Computed values

Al$_{8}$C$_{3}$N$_{4}$ (R$\bar{3}$m), Ta$_{Al}$ (next to 3 C), 1 in 24 | r2SCAN+SOC (remark: doubtful: it includes the strain energy of another functional's geometry) | substitution energy: 1.2 eV
UOS (P4/nmm), As$_{S}$, 1 in 8 | PBEsol | substitution energy: 1.8 eV
ZrCu$_{2}$Zn$_{10}$ (P$\bar{1}$), Au$_{Zn}$ (10-fold site), 1 in 20 | r2SCAN+SOC (remark: doubtful: it includes the strain energy of another functional's geometry) | substitution energy: -0.2 eV
Li$_{2}$PtH$_{6}$ (Fm$\bar{3}$m), Ga$_{Pt}$, 1 in 8 | PBEsol | substitution energy: 4.8 eV
Y$_{2}$ZrSb$_{3}$ (I4/mmm), P$_{Sb}$ (next to 2 Y and 4 Zr), 1 in 15 | PET-OMat-S (machine-learned potential) | substitution energy: -1.3 eV
Fr$_{2}$AlSb$_{2}$ (C2/c), Cd$_{Al}$, 1 in 6 | mBEEF (remark: doubtful: it includes the strain energy of another functional's geometry) | substitution energy: 0.8 eV
w-InN, Rh$_{In}$, 1 in 18 | PET-OMat-S (machine-learned potential) | substitution energy: 3.1 eV
TiS$_{2}$I$_{2}$, Sb$_{S}$ (site 1 of 2) in a sheet, 1 in 12 | optPBE-vdW (remark: doubtful: it includes the strain energy of another functional's geometry) | substitution energy: 1.6 eV
rock-salt CdSe, Lu$_{Cd}$, 1 in 16 | r2SCAN+SOC | substitution energy: -3.5 eV
MgP2 (Cmce), Sb substituting for P (3-fold site), 1 in 48 | PBEsol+D3(BJ) (remark: doubtful: it includes the strain energy of another functional's geometry) | substitution energy: 1.0 eV
TaN (P-62m), Ca substituting for Ta (3-fold site), 1 in 18 | HSE06 | substitution energy: 2.6 eV
In$_{3}$N$_{2}$As (P3m1), Ge$_{As}$ (site 2 of 2), 1 in 6 | MACE-MPA-0 (machine-learned potential) | substitution energy: 0.7 eV
La$_{2}$ScIr$_{4}$Sb$_{3}$ (C222), Cu$_{Ir}$ (site 1 of 3), 1 in 12 | PBEsol | substitution energy: 0.2 eV
HfGe2Si3N8 (C2/m), Sn substituting for Si (6-fold site), 1 in 6 | PET-OMat-S (machine-learned potential) | substitution energy: 2.9 eV
ferroelectric orthorhombic HfO$_{2}$, Sn$_{Hf}$, 1 in 8 | r2SCAN | substitution energy: 6.2 eV
Sn$_{5}$Ge$_{7}$ (P2), In$_{Ge}$ (site 4 of 4), 1 in 14 | HSE06 (remark: doubtful: it includes the strain energy of another functional's geometry) | substitution energy: 0.4 eV
Co$_{2}$B (I4/mcm), Al$_{B}$, 1 in 8 | LDA | substitution energy: 1.7 eV
YRh$_{2}$GaSi (P4/nmm), Hf$_{Y}$, 1 in 8 | vdW-DF3-opt2 (remark: doubtful: it includes the strain energy of another functional's geometry) | substitution energy: 1.0 eV
CuCr$_{2}$O$_{4}$ (I4$_{1}$/amd), Ga$_{Cu}$, 1 in 4 | PBEsol | substitution energy: -2.1 eV
Ga$_{3}$AlAs$_{4}$ (Pmm2), Si$_{Ga}$ (site 2 of 2), 1 in 12 | PET-MAD-S 1.6 (machine-learned potential) | substitution energy: 0.8 eV
3R β-CuCNS, Ti$_{Cu}$, 1 in 16 | MACE-MPA-0 (machine-learned potential) | substitution energy: -0.6 eV
WRh$_{3}$ (P6$_{3}$/mmc), Si$_{Rh}$, 1 in 18 | HSE06 (remark: doubtful) | substitution energy: -0.2 eV
ScGaAl (P$\bar{6}$m2), Hf$_{Sc}$, 1 in 12 | PBEsol (remark: doubtful) | substitution energy: 0.5 eV
Sc3GaO (Pm-3m), N substituting for O, 1 in 7 | HSE06 | substitution energy: 1.4 eV
Na$_{3}$WO$_{4}$Cl (P4/nmm), S$_{O}$, 1 in 16 | HSE06 | substitution energy: 2.6 eV
In$_{4}$SbTe$_{3}$ (I4/mmm), Br$_{Te}$ (site 2 of 2), 1 in 12 | PET-OMAD-S (machine-learned potential) | substitution energy: -0.6 eV
NaLaTl2I6 (R3), Cd substituting for Na, 1 in 4 | PBEsol | substitution energy: 2.6 eV
Cu$_{3}$AsS$_{4}$ (P$\bar{4}$3m), Na$_{As}$, 1 in 4 | r2SCAN | substitution energy: -0.7 eV
Ba$_{2}$Zn$_{2}$AsSbF$_{2}$ (P4mm), Au$_{Zn}$, 1 in 8 | PET-OMAD-S (machine-learned potential) | substitution energy: 0.5 eV
YSi$_{3}$ (I4/mmm), Ti$_{Y}$ (17-fold site), 1 in 8 | r2SCAN+SOC | substitution energy: 1.9 eV
L11 PdAg (R-3m), Cu substituting for Pd, 1 in 16 | HSE06 | substitution energy: 0.1 eV
In$_{3}$BN$_{4}$ (P$\bar{4}$3m), Be$_{B}$, 1 in 8 | r2SCAN | substitution energy: 0.1 eV